Calculated properties

rVV10 predicts that TiPt2Se4Te2 (space group P-3m1) has a bulk modulus B_0 of 48 GPa.